Relaxed structures from a DFT study of an O dangling bond (backed by two Hf) near the interface of amorphous HfO2 on monolayer WS2

They can include metastable forms and reference structures, such as a clean host or a free molecule. Learned potentials proposed many of the starting structures, and made any amorphous part.

A reaction's end (H10Hf46O96S32W16), relaxed in r2SCAN+rVV10:
200
Lattice="12.6808 0 0 0 10.9819 0 0 0 19.6542" pbc="T T T"
S 1.38 1.262 1.517
S 4.526 1.264 1.516
S 7.7 1.262 1.471
S 10.905 1.268 1.507
S 2.95 4 1.537
S 6.103 4.008 1.485
S 9.315 3.999 1.476
S 12.492 4.001 1.499
S 10.898 6.747 1.464
S 1.384 6.753 1.501
S 4.51 6.757 1.524
S 7.701 6.751 1.469
S 2.961 9.514 1.504
S 6.117 9.501 1.508
S 9.313 9.52 1.498
S 12.493 9.51 1.479
W 9.295 0.363 3.044
W 7.71 3.102 3.026
W 9.297 5.841 3.023
W 7.71 8.575 3.038
W 10.907 8.578 3.028
W 2.953 0.347 3.09
W 6.125 0.348 3.063
W 12.477 0.339 3.072
W 1.373 3.086 3.095
W 4.545 3.092 3.084
W 10.894 3.104 3.06
W 2.953 5.835 3.089
W 6.125 5.84 3.05
W 12.476 5.839 3.053
W 1.379 8.582 3.06
W 4.535 8.583 3.07
S 1.355 1.247 4.649
S 4.551 1.258 4.65
S 7.716 1.287 4.599
S 10.865 1.268 4.622
S 6.147 4.016 4.617
S 9.29 4.022 4.6
S 12.464 4.027 4.633
S 10.869 6.75 4.587
S 1.366 6.757 4.638
S 4.555 6.751 4.636
S 7.721 6.752 4.599
S 2.955 9.487 4.643
S 6.133 9.477 4.61
S 9.308 9.482 4.572
S 12.473 9.479 4.609
S 2.967 4.008 4.662
H 9.202 10.052 6.719
H 6.369 10.973 6.734
H 7.092 10.856 6.921
H 11.21 7.465 7.014
O 2.45 2.084 7.239
H 8.991 3.432 7.176
O 12.021 2.608 7.345
O 11.864 10.688 7.275
H 6.262 5.476 7.44
O 12.097 7.549 7.386
O 9.143 10.772 7.361
Hf 10.692 1.226 7.577
O 1.561 4.808 7.625
O 6.68 6.346 7.567
O 3.607 6.669 7.647
O 5.295 3.926 7.803
O 4.277 9.853 7.834
O 8.913 2.833 7.938
O 1.875 9.821 7.988
Hf 3.562 4.774 8.292
Hf 3.061 0.581 8.357
O 5.092 1.169 8.363
Hf 1.003 2.899 8.353
O 10.982 5.021 8.368
Hf 12.625 9.324 8.427
O 7.54 8.997 8.536
Hf 0.074 5.862 8.591
Hf 6.543 2.64 8.698
Hf 3.226 8.27 8.653
Hf 5.947 10.251 8.864
O 1.268 7.554 9.079
O 7.477 0.722 9.267
O 1.007 1.162 9.321
Hf 7.171 7.067 9.287
O 10.675 8.875 9.436
Hf 9.07 10.083 9.447
O 10.445 0.75 9.472
O 9.084 6.465 9.456
O 2.948 3.236 9.598
O 7.44 4.449 9.584
Hf 9.577 4.433 9.64
O 5.262 8.127 9.592
O 0.563 4.301 9.92
O 3.683 5.588 10.178
O 3.127 0.222 10.358
O 0.412 9.744 10.381
O 12.164 6.583 10.475
O 5.921 2.589 10.566
O 11.1 3.225 10.602
O 3.027 8.331 10.786
O 5.764 10.617 10.808
O 8.425 8.573 10.894
O 8.535 2.698 11.036
Hf 10.188 7.383 10.975
O 6.47 6.268 11.127
Hf 1.14 0.563 11.216
Hf 0.854 7.979 11.202
Hf 4.586 7.015 11.323
O 8.851 10.968 11.346
Hf 10.285 1.607 11.351
O 10.23 5.369 11.409
Hf 7.078 1.107 11.456
Hf 2.923 4.029 11.464
Hf 6.823 4.209 11.59
Hf 12.177 4.709 11.661
Hf 4.014 10.231 11.888
O 1.498 5.464 11.987
O 1.768 2.344 12.116
O 12.019 0.8 12.234
O 11.614 8.305 12.16
O 4.861 4.295 12.309
O 5.214 8.642 12.514
O 2.045 10.277 12.518
Hf 8.244 9.335 12.8
O 9.265 7.429 13.025
O 4.513 0.673 13.085
O 6.839 2.478 13.072
O 8.183 4.72 13.062
O 1.49 7.922 13.06
O 3.739 6.595 13.165
O 7.114 10.917 13.212
O 9.788 1.736 13.332
O 12.286 3.615 13.395
O 9.94 9.871 13.556
O 2.772 4.064 13.709
O 12.176 6.186 13.667
Hf 1.78 6.111 14.013
Hf 11.047 7.976 14.095
Hf 11.166 0.402 14.172
Hf 1.316 2.636 14.168
O 6.01 5.996 14.218
Hf 8.521 3.06 14.314
Hf 8.043 6.327 14.421
Hf 5.014 7.79 14.362
O 7.174 8.36 14.425
Hf 1.595 9.492 14.41
Hf 5.883 0.934 14.481
Hf 4.631 4.507 14.47
O 12.238 9.624 14.594
O 1.701 0.586 14.697
O 3.55 9.146 14.864
O 4.777 2.549 15.166
Hf 11.554 4.819 15.192
O 9.982 6.202 15.161
O 0.931 4.607 15.349
O 12.431 1.807 15.382
O 1.373 7.574 15.405
O 10.173 3.312 15.495
O 7.796 4.568 15.539
O 3.433 5.871 15.5
O 7.51 1.835 15.572
O 5.7 10.344 15.7
O 10.168 0.584 15.845
O 9.898 8.752 15.904
O 2.257 2.641 16.14
O 11.974 6.616 16.406
O 5.238 7.842 16.392
O 7.842 6.967 16.499
O 5.28 4.546 16.634
Hf 7.079 8.934 16.616
Hf 1.271 0.767 16.747
O 1.634 9.716 16.674
Hf 3.891 9.558 16.874
Hf 11.209 2.14 17.071
Hf 4.224 2.512 17.129
Hf 10.154 7.149 17.13
O 11.817 4.146 17.188
O 8.067 10.573 17.197
O 3.333 0.579 17.33
Hf 1.218 4.034 17.319
Hf 0.815 7.778 17.266
O 12.057 0.169 17.443
Hf 7.192 5.112 17.356
Hf 10.243 10.224 17.382
Hf 7.733 1.602 17.54
Hf 3.8 6.04 17.47
O 3.062 7.961 17.833
O 1.613 5.976 17.868
O 5.788 1.618 17.957
O 0.535 2.265 18.044
O 11.579 8.502 17.963
O 3.24 4.055 18.081
O 9.734 1.328 18.229
O 7.816 3.482 18.183
O 5.645 9.483 18.169
O 9.166 5.694 18.253
O 8.914 8.54 18.263
O 5.676 6.157 18.531
H 5.838 10.355 18.547
H 9.544 4.902 18.652
H 5.838 6.985 19
H 8.791 8.385 19.205

A reaction's end (H10Hf46O96S32W16), relaxed in r2SCAN+rVV10:
200
Lattice="12.6808 0 0 0 10.9819 0 0 0 19.6542" pbc="T T T"
S 1.393 1.262 1.517
S 4.539 1.264 1.517
S 7.712 1.261 1.47
S 10.917 1.267 1.505
S 2.964 4 1.538
S 6.115 4.008 1.486
S 9.327 3.998 1.475
S 12.505 4.001 1.498
S 10.911 6.746 1.464
S 1.398 6.752 1.502
S 4.523 6.757 1.526
S 7.713 6.75 1.469
S 2.974 9.513 1.504
S 6.13 9.5 1.508
S 9.326 9.519 1.496
S 12.506 9.509 1.478
W 9.307 0.362 3.043
W 7.723 3.101 3.025
W 9.309 5.84 3.022
W 7.724 8.575 3.038
W 10.92 8.578 3.027
W 2.966 0.347 3.09
W 6.138 0.347 3.063
W 12.489 0.339 3.071
W 1.386 3.085 3.095
W 4.558 3.092 3.085
W 10.907 3.103 3.059
W 2.966 5.835 3.09
W 6.138 5.839 3.051
W 12.489 5.838 3.052
W 1.392 8.582 3.06
W 4.548 8.583 3.071
S 1.367 1.247 4.648
S 7.73 1.287 4.598
S 10.877 1.268 4.62
S 6.161 4.015 4.617
S 9.303 4.021 4.599
S 12.476 4.026 4.632
S 10.882 6.749 4.586
S 1.378 6.756 4.638
S 4.568 6.751 4.637
S 7.735 6.752 4.599
S 2.967 9.487 4.644
S 6.147 9.477 4.61
S 9.322 9.482 4.571
S 12.486 9.479 4.609
S 4.563 1.257 4.651
S 2.979 4.008 4.663
H 6.363 0.001 6.735
H 9.201 10.055 6.718
H 7.086 10.862 6.919
H 11.206 7.468 7.013
O 2.446 2.087 7.239
H 8.989 3.435 7.175
O 12.018 2.611 7.345
O 11.86 10.69 7.274
H 6.257 5.479 7.438
O 12.092 7.551 7.386
O 9.139 10.774 7.36
Hf 10.688 1.229 7.576
O 1.556 4.81 7.624
O 6.677 6.348 7.566
O 3.603 6.671 7.646
O 5.291 3.929 7.802
O 4.273 9.855 7.834
O 8.91 2.835 7.938
O 1.871 9.823 7.987
Hf 3.558 4.776 8.291
Hf 3.056 0.583 8.356
O 5.088 1.171 8.363
Hf 0.999 2.902 8.354
O 10.978 5.023 8.368
Hf 12.621 9.325 8.426
O 7.535 8.999 8.535
Hf 0.07 5.864 8.59
Hf 6.539 2.642 8.697
Hf 3.222 8.272 8.653
Hf 5.943 10.253 8.863
O 1.264 7.555 9.079
O 7.473 0.724 9.266
O 1.003 1.164 9.321
Hf 7.166 7.07 9.286
O 10.671 8.877 9.435
Hf 9.066 10.086 9.446
O 10.441 0.752 9.471
O 9.079 6.468 9.455
O 2.944 3.238 9.597
Hf 9.573 4.435 9.639
O 7.436 4.45 9.583
O 5.258 8.13 9.592
O 0.559 4.303 9.92
O 3.678 5.591 10.177
O 3.123 0.224 10.358
O 0.407 9.746 10.38
O 12.159 6.585 10.474
O 5.917 2.591 10.565
O 11.095 3.227 10.602
O 3.022 8.334 10.785
O 5.76 10.619 10.807
O 8.42 8.575 10.893
O 8.531 2.7 11.036
Hf 10.183 7.386 10.975
O 6.465 6.27 11.126
Hf 1.136 0.565 11.216
Hf 0.849 7.981 11.201
Hf 4.582 7.017 11.322
O 8.846 10.97 11.346
Hf 10.281 1.609 11.351
O 10.226 5.372 11.408
Hf 7.074 1.109 11.456
Hf 2.918 4.032 11.463
Hf 6.818 4.211 11.589
Hf 12.172 4.711 11.66
Hf 4.01 10.233 11.887
O 1.493 5.467 11.987
O 1.764 2.346 12.116
O 12.015 0.802 12.234
O 11.61 8.306 12.16
O 4.857 4.297 12.308
O 5.21 8.644 12.513
O 2.041 10.279 12.518
Hf 8.239 9.337 12.799
O 9.26 7.431 13.024
O 4.509 0.675 13.085
O 6.835 2.48 13.072
O 8.178 4.722 13.061
O 1.485 7.924 13.06
O 3.734 6.597 13.165
O 7.11 10.919 13.212
O 9.784 1.738 13.331
O 12.282 3.617 13.395
O 9.935 9.873 13.556
O 2.767 4.066 13.708
O 12.171 6.188 13.666
Hf 1.775 6.113 14.012
Hf 11.043 7.977 14.094
Hf 11.162 0.404 14.172
Hf 1.311 2.638 14.168
O 6.005 5.997 14.217
Hf 8.517 3.062 14.313
Hf 8.038 6.329 14.42
Hf 5.01 7.792 14.361
O 7.17 8.362 14.424
Hf 1.591 9.494 14.41
Hf 5.879 0.936 14.48
Hf 4.626 4.509 14.469
O 12.233 9.625 14.594
O 1.696 0.588 14.697
O 3.546 9.148 14.863
O 4.772 2.551 15.166
Hf 11.549 4.821 15.191
O 9.977 6.204 15.16
O 0.927 4.609 15.348
O 12.426 1.809 15.382
O 1.369 7.576 15.404
O 10.168 3.314 15.495
O 7.792 4.57 15.538
O 3.429 5.873 15.499
O 7.506 1.837 15.571
O 5.696 10.346 15.7
O 10.164 0.586 15.845
O 9.892 8.755 15.904
O 2.253 2.643 16.139
O 11.969 6.62 16.404
O 5.234 7.844 16.391
O 7.837 6.969 16.498
O 5.276 4.548 16.633
Hf 7.076 8.936 16.616
Hf 1.266 0.769 16.747
O 1.63 9.719 16.673
Hf 3.887 9.56 16.874
Hf 11.204 2.142 17.07
Hf 4.22 2.514 17.129
Hf 10.149 7.151 17.129
O 11.812 4.148 17.187
O 8.063 10.575 17.196
O 3.329 0.581 17.329
Hf 1.213 4.036 17.319
Hf 0.811 7.781 17.265
O 12.053 0.171 17.442
Hf 7.188 5.114 17.356
Hf 10.238 10.226 17.382
Hf 7.729 1.604 17.54
Hf 3.796 6.042 17.469
O 3.058 7.963 17.832
O 1.608 5.979 17.867
O 5.783 1.621 17.957
O 0.531 2.267 18.043
O 11.573 8.504 17.963
O 3.235 4.057 18.08
O 9.73 1.329 18.229
O 7.812 3.484 18.182
O 5.641 9.483 18.17
O 9.162 5.697 18.252
O 8.908 8.541 18.262
O 5.672 6.16 18.529
H 5.835 10.354 18.55
H 9.54 4.904 18.652
H 5.834 6.989 18.995
H 8.785 8.384 19.204

A reaction's end (H10Hf46O96S32W16), relaxed in r2SCAN+rVV10:
200
Lattice="12.6808 0 0 0 10.9819 0 0 0 19.6542" pbc="T T T"
S 1.399 1.266 1.516
S 4.544 1.268 1.517
S 7.717 1.265 1.47
S 10.923 1.271 1.504
S 2.97 4.004 1.538
S 6.121 4.012 1.486
S 9.332 4.002 1.474
S 12.511 4.005 1.497
S 1.404 6.756 1.502
S 4.529 6.761 1.526
S 7.718 6.754 1.469
S 10.917 6.75 1.463
S 2.98 9.518 1.504
S 6.136 9.504 1.508
S 9.332 9.523 1.495
S 12.512 9.513 1.478
W 9.313 0.366 3.042
W 7.729 3.105 3.025
W 9.315 5.844 3.022
W 7.73 8.579 3.038
W 10.925 8.582 3.026
W 12.495 0.343 3.07
W 2.972 0.351 3.09
W 6.144 0.351 3.063
W 1.392 3.089 3.095
W 4.563 3.096 3.085
W 10.912 3.107 3.058
W 2.971 5.839 3.091
W 6.144 5.843 3.052
W 12.494 5.842 3.052
W 1.398 8.586 3.06
W 4.554 8.587 3.071
S 1.373 1.25 4.648
S 7.736 1.29 4.598
S 10.883 1.272 4.619
S 6.167 4.019 4.618
S 9.309 4.025 4.598
S 12.482 4.03 4.632
S 1.383 6.76 4.638
S 4.574 6.755 4.638
S 7.741 6.756 4.599
S 10.887 6.753 4.585
S 2.973 9.491 4.643
S 6.153 9.48 4.61
S 9.328 9.486 4.57
S 12.491 9.483 4.608
S 4.569 1.261 4.651
S 2.985 4.011 4.663
H 6.363 0.005 6.735
H 9.2 10.056 6.718
H 7.086 10.866 6.919
H 11.205 7.469 7.015
O 2.446 2.089 7.239
H 8.987 3.436 7.175
O 12.017 2.613 7.345
O 11.86 10.691 7.274
H 6.257 5.48 7.438
O 12.091 7.553 7.386
O 9.139 10.776 7.359
Hf 10.688 1.23 7.576
O 1.556 4.812 7.624
O 6.676 6.35 7.565
O 3.603 6.673 7.646
O 5.29 3.93 7.802
O 4.272 9.857 7.834
O 8.909 2.837 7.937
O 1.871 9.825 7.987
Hf 3.557 4.778 8.29
Hf 3.056 0.584 8.356
O 5.087 1.173 8.363
Hf 0.998 2.903 8.353
O 10.977 5.025 8.368
Hf 12.62 9.327 8.426
O 7.535 9.001 8.534
Hf 0.069 5.866 8.59
Hf 6.538 2.644 8.697
Hf 3.221 8.274 8.652
Hf 5.942 10.255 8.863
O 1.263 7.557 9.079
O 7.472 0.726 9.266
O 1.002 1.165 9.32
Hf 7.166 7.072 9.286
O 10.67 8.879 9.435
Hf 9.065 10.087 9.445
O 10.44 0.754 9.471
O 9.078 6.469 9.455
O 2.943 3.24 9.597
Hf 9.572 4.437 9.639
O 7.435 4.452 9.583
O 5.257 8.132 9.591
O 0.559 4.305 9.92
O 3.677 5.593 10.176
O 3.122 0.225 10.358
O 0.407 9.748 10.38
O 12.158 6.587 10.473
O 5.916 2.593 10.565
O 11.095 3.229 10.602
O 3.022 8.335 10.785
O 5.759 10.621 10.807
O 8.419 8.577 10.892
O 8.53 2.702 11.035
Hf 10.182 7.387 10.974
O 6.465 6.271 11.125
Hf 1.135 0.567 11.215
Hf 0.849 7.983 11.201
Hf 4.581 7.018 11.322
O 8.846 10.972 11.345
Hf 10.28 1.611 11.351
O 10.225 5.373 11.408
Hf 7.073 1.111 11.455
Hf 2.917 4.034 11.462
Hf 6.817 4.213 11.589
Hf 12.172 4.713 11.66
Hf 4.009 10.235 11.887
O 1.492 5.469 11.986
O 1.763 2.348 12.116
O 12.014 0.804 12.234
O 11.609 8.308 12.159
O 4.856 4.299 12.307
O 5.209 8.646 12.513
O 2.04 10.281 12.517
Hf 8.238 9.339 12.799
O 9.259 7.433 13.024
O 4.508 0.676 13.085
O 6.834 2.482 13.071
O 8.178 4.724 13.061
O 1.484 7.926 13.06
O 3.733 6.599 13.164
O 7.109 10.921 13.211
O 9.783 1.74 13.331
O 12.281 3.619 13.395
O 9.934 9.875 13.555
O 2.766 4.068 13.707
O 12.17 6.19 13.666
Hf 1.774 6.115 14.012
Hf 11.042 7.979 14.094
Hf 11.161 0.405 14.172
Hf 1.31 2.64 14.168
O 6.004 5.999 14.217
Hf 8.516 3.063 14.313
Hf 8.037 6.331 14.42
Hf 5.009 7.794 14.361
O 7.169 8.363 14.424
Hf 1.59 9.495 14.409
Hf 5.878 0.938 14.48
Hf 4.625 4.511 14.468
O 12.232 9.627 14.593
O 1.695 0.59 14.696
O 3.545 9.15 14.863
O 4.771 2.553 15.165
Hf 11.548 4.822 15.191
O 9.976 6.206 15.16
O 0.926 4.611 15.348
O 12.425 1.811 15.382
O 1.368 7.577 15.404
O 10.167 3.316 15.495
O 7.791 4.572 15.538
O 3.428 5.874 15.498
O 7.505 1.838 15.571
O 5.695 10.348 15.7
O 10.163 0.588 15.845
O 9.891 8.756 15.904
O 2.252 2.645 16.139
O 11.968 6.621 16.404
O 5.233 7.845 16.39
O 7.836 6.97 16.497
O 5.275 4.549 16.633
Hf 7.075 8.937 16.615
Hf 1.266 0.771 16.746
O 1.629 9.72 16.673
Hf 3.886 9.562 16.874
Hf 11.203 2.144 17.07
Hf 4.219 2.516 17.128
Hf 10.148 7.153 17.128
O 11.811 4.15 17.187
O 8.062 10.577 17.196
O 3.328 0.583 17.329
Hf 1.212 4.038 17.318
Hf 0.81 7.782 17.265
O 12.052 0.173 17.442
Hf 7.187 5.115 17.355
Hf 10.237 10.228 17.382
Hf 7.728 1.605 17.539
Hf 3.795 6.044 17.468
O 3.057 7.965 17.832
O 1.607 5.98 17.866
O 5.782 1.623 17.956
O 0.53 2.268 18.043
O 11.572 8.505 17.963
O 3.234 4.059 18.08
O 9.729 1.331 18.229
O 7.812 3.486 18.181
O 5.64 9.484 18.169
O 9.161 5.699 18.252
O 8.907 8.543 18.262
O 5.671 6.161 18.529
H 5.834 10.354 18.551
H 9.539 4.906 18.651
H 5.833 6.991 18.995
H 8.783 8.384 19.203

A reaction's end (H10Hf46O96S32W16), relaxed in HSE06+D3(BJ):
200
Lattice="12.6808 0 0 0 10.9819 0 0 0 19.6542" pbc="T T T"
S 1.322 1.281 1.524
S 4.475 1.283 1.52
S 7.651 1.281 1.492
S 10.846 1.288 1.526
S 2.896 4.019 1.538
S 6.055 4.027 1.499
S 9.261 4.021 1.499
S 12.431 4.021 1.512
S 1.325 6.771 1.508
S 4.462 6.776 1.528
S 7.651 6.772 1.49
S 10.841 6.767 1.487
S 2.905 9.533 1.508
S 6.065 9.52 1.517
S 9.252 9.537 1.522
S 12.432 9.531 1.493
W 7.656 3.121 3.032
W 6.071 5.859 3.05
W 9.242 5.861 3.034
W 7.652 8.595 3.046
W 10.851 8.599 3.035
W 2.899 0.367 3.079
W 6.07 0.367 3.06
W 9.24 0.381 3.053
W 12.424 0.36 3.071
W 1.319 3.106 3.086
W 4.49 3.111 3.074
W 10.839 3.124 3.066
W 2.899 5.854 3.076
W 12.421 5.858 3.053
W 1.324 8.602 3.053
W 4.48 8.604 3.061
S 1.308 1.27 4.629
S 4.494 1.279 4.626
S 7.657 1.306 4.59
S 10.817 1.287 4.611
S 2.912 4.028 4.634
S 6.086 4.034 4.601
S 9.235 4.04 4.594
S 12.416 4.046 4.618
S 1.317 6.776 4.615
S 4.495 6.772 4.613
S 7.662 6.771 4.593
S 10.82 6.771 4.582
S 2.9 9.509 4.619
S 6.069 9.499 4.596
S 9.251 9.501 4.567
S 12.424 9.5 4.595
H 9.213 10.064 6.711
H 6.389 10.937 6.712
H 7.11 10.842 6.917
H 11.252 7.462 6.97
O 2.454 2.075 7.24
H 9.001 3.429 7.162
O 11.868 10.688 7.273
O 12.03 2.604 7.351
O 12.12 7.552 7.37
O 9.153 10.771 7.36
H 6.278 5.477 7.463
Hf 10.702 1.227 7.575
O 1.574 4.809 7.636
O 6.71 6.337 7.577
O 3.61 6.666 7.67
O 5.304 3.935 7.824
O 4.281 9.855 7.843
O 8.931 2.837 7.923
O 1.881 9.822 7.981
Hf 3.572 4.777 8.315
Hf 3.062 0.577 8.354
O 5.104 1.167 8.356
Hf 1.016 2.902 8.351
O 10.984 5.046 8.363
Hf 12.631 9.325 8.421
O 7.545 9.008 8.548
Hf 0.081 5.866 8.591
Hf 6.549 2.641 8.704
Hf 3.227 8.277 8.651
Hf 5.953 10.262 8.864
O 1.266 7.566 9.08
O 7.482 0.721 9.27
O 1.033 1.169 9.326
Hf 7.18 7.082 9.289
O 10.685 8.87 9.43
Hf 9.084 10.083 9.446
O 10.448 0.75 9.468
O 9.082 6.463 9.47
O 2.941 3.25 9.609
O 7.467 4.418 9.594
Hf 9.596 4.439 9.635
O 5.271 8.126 9.59
O 0.537 4.299 9.902
O 3.705 5.57 10.205
O 3.14 0.214 10.357
O 0.421 9.753 10.374
O 12.189 6.584 10.481
O 5.937 2.584 10.572
O 11.092 3.227 10.61
O 3.037 8.325 10.772
O 5.775 10.611 10.807
O 8.451 8.574 10.898
Hf 10.206 7.381 10.97
O 8.541 2.682 11.058
O 6.47 6.255 11.11
Hf 1.16 0.563 11.216
Hf 0.864 7.995 11.2
Hf 4.598 7.022 11.316
O 8.862 10.963 11.344
Hf 10.292 1.604 11.352
O 10.252 5.374 11.401
Hf 7.09 1.101 11.459
Hf 2.961 4.015 11.49
Hf 6.844 4.197 11.597
Hf 12.194 4.705 11.657
Hf 4.032 10.238 11.89
O 1.515 5.424 11.994
O 1.797 2.332 12.127
O 12.034 0.805 12.226
O 11.63 8.3 12.153
O 4.893 4.268 12.333
O 5.206 8.637 12.517
O 2.061 10.267 12.51
Hf 8.271 9.335 12.802
O 9.283 7.433 13.028
O 4.545 0.676 13.078
O 6.866 2.466 13.08
O 8.195 4.718 13.073
O 1.518 7.908 13.05
O 3.766 6.572 13.162
O 7.13 10.907 13.207
O 9.812 1.735 13.332
O 12.312 3.618 13.394
O 9.963 9.87 13.554
O 2.797 4.055 13.717
O 12.198 6.188 13.68
Hf 1.796 6.102 14.007
Hf 11.065 7.981 14.085
Hf 11.192 0.401 14.163
Hf 1.334 2.633 14.169
O 6.034 5.995 14.228
Hf 8.547 3.059 14.316
Hf 8.067 6.328 14.433
Hf 5.028 7.779 14.359
O 7.19 8.354 14.42
Hf 1.614 9.48 14.405
Hf 5.909 0.938 14.475
Hf 4.652 4.51 14.477
O 12.262 9.626 14.564
O 1.713 0.573 14.695
O 3.567 9.134 14.862
O 4.803 2.546 15.174
Hf 11.58 4.82 15.198
O 10.013 6.216 15.166
O 0.954 4.593 15.347
O 12.453 1.799 15.375
O 1.366 7.568 15.395
O 10.2 3.315 15.485
O 7.829 4.576 15.546
O 3.452 5.874 15.497
O 7.534 1.835 15.571
O 5.717 10.344 15.692
O 10.199 0.579 15.837
O 9.966 8.744 15.902
O 2.276 2.625 16.136
O 5.25 7.849 16.389
O 12.002 6.567 16.456
O 7.86 6.982 16.508
O 5.299 4.552 16.631
Hf 7.074 8.944 16.61
Hf 1.295 0.756 16.74
O 1.658 9.704 16.665
Hf 3.901 9.543 16.871
Hf 11.237 2.125 17.062
Hf 4.244 2.491 17.13
Hf 10.192 7.151 17.14
O 11.845 4.114 17.183
O 8.091 10.561 17.188
O 3.35 0.568 17.328
Hf 1.239 4.016 17.316
Hf 0.844 7.757 17.267
O 12.081 0.166 17.439
Hf 7.215 5.113 17.359
Hf 10.274 10.219 17.37
Hf 7.757 1.595 17.537
Hf 3.815 6.021 17.47
O 3.074 7.947 17.828
O 1.65 5.954 17.872
O 5.811 1.606 17.954
O 0.565 2.247 18.037
O 11.631 8.492 17.96
O 3.262 4.034 18.072
O 9.753 1.318 18.215
O 7.826 3.476 18.173
O 5.654 9.501 18.163
O 9.184 5.693 18.252
O 8.993 8.553 18.278
O 5.684 6.134 18.539
H 5.833 10.383 18.511
H 9.556 4.904 18.652
H 5.848 6.927 19.055
H 8.896 8.45 19.225
